transition-state theory on HSE06-D3(BJ)//r2SCAN+rVV10 predicts that the reaction O-VO(OiPr)2* + H2O → O-V(OH)2(OiPr)2* (addition across a double bond; following O-H* + VO(OiPr)3 → O-VO(OiPr)2* + iPrOH; the grafted V is bonded to one O of the surface) on α-cristobalite SiO2(101) with 4.9 single silanols per nm² (1.63 nm² cell) (remark: not checked against measurements; a higher saddle may lie on the way) has a common logarithm of the barrier-crossing frequency per free site, in s⁻¹, from the gas at 1 Torr and 100 °C of -5.9, a common logarithm of the barrier-crossing frequency per free site, in s⁻¹, from the gas at 1 Torr and 200 °C of -4.5, a common logarithm of the barrier-crossing frequency per free site, in s⁻¹, from the gas at 1 Torr and 300 °C of -3.6, a common logarithm of the barrier-crossing frequency per free site, in s⁻¹, from the gas at 1 Torr and 400 °C of -2.9, a log10 of the rate constant in s⁻¹ from the adsorbed state at 100 °C of -4.0 and a log10 of the rate constant in s⁻¹ from the adsorbed state at 200 °C of -0.7.